DFT results

C11H16O5 (P-1, no. 2) by r²SCAN + SOC -> valence-band spin splitting 0.00 meV, spin-splitting coefficient αVB 0.00 eV Å, energy separation of the spin-split conduction bands 0.00 meV, CB spin-splitting coefficient α 0.00 eV Å
C2 La1 W1 (Pnma, no. 62) by r²SCAN -> average Bader volume of La 19.5 Å^3, average Bader volume of W 13.2 Å^3, average Bader volume of C 13.6 Å^3
YHfRh2 (P4/mmm) by r²SCAN -> wavelength of the reflectance dip 440 nm, reflectance at the dip 34 %
H5 Rb3 Zn1 (I4/mcm, no. 140) by r²SCAN shifted to the HSE06 gap -> long-wavelength refractive index 1.68, electronic part of the relative permittivity (εel) 2.84, RI at 589 nm 1.73, long-wavelength birefringence 0.014, birefringence at 589 nm 0.016, Abbe number 24
Cs6SI4 (R-3c) by r²SCAN+rVV10 -> electron occupation of the 5p subshell per cesium atom 6.0, occupied Cs 5p band center relative to the valence band maximum -8.62 eV, electron occupation of the 3p subshell per sulfur atom 5.5, occupied S 3p band center relative to the valence band maximum -0.07 eV, electron occupation of the 5p subshell per iodine atom 5.7, occupied I 5p band center relative to the valence band maximum -2.33 eV
Cu2 In1 Sc2 (P4/mbm, no. 127) by r²SCAN -> mean Bader charge on scandium atoms 1.53 e, mean Bader charge on copper atoms -1.20 e, mean Bader charge on indium atoms -0.66 e
Al1 Mn3 Pt12 (P4/mmm, no. 123) by r²SCAN -> average volume per atom 14.9 Å³/atom
Hf2Zr3Ga3 (P63/mcm) by r²SCAN -> electric field gradient Vzz at Hf -1.95 ×10²¹ V/m², (Vxx − Vyy)/Vzz at the Hf site 0.00, magnitude of CQ(Hf) 159 MHz, frequency of the uppermost Hf NQR line 34.1 MHz, electric field gradient Vzz at Zr -6.95 ×10²¹ V/m², (Vxx − Vyy)/Vzz at the Zr site 0.08
YbTaF7 (P21/m) by r²SCAN -> electron effective mass 13.00 mₑ
Cu1 Fe1 Zn2 (R-3m, no. 166) by r²SCAN -> ε1 at 633 nm -9.4, imaginary part of the dielectric function at 633 nm 16
C1 Cr2 Fe1 (Pnma, no. 62) by r²SCAN -> electron occupation of the 3d subshell per chromium atom 5.0, occupied Cr 3d band center relative to the Fermi level -2.45 eV, electron occupation of the 3d subshell per iron atom 6.7, occupied Fe 3d band center relative to the Fermi level -2.49 eV, electron occupation of the 2p subshell per carbon atom 3.5, occupied C 2p band center relative to the Fermi level -5.10 eV
Br6 K1 Pb1 Sn1 (P-31c, no. 163), 119Sn Mössbauer resonance by r²SCAN+rVV10 -> isomer shift (IS) at the Sn site relative to CaSnO3 or SnO2 2.83 mm/s, tin quadrupole splitting Δ 0.01 mm/s, electric field gradient Vzz at Sn -0.148 ×10²¹ V/m², (Vxx − Vyy)/Vzz at the Sn site 0.00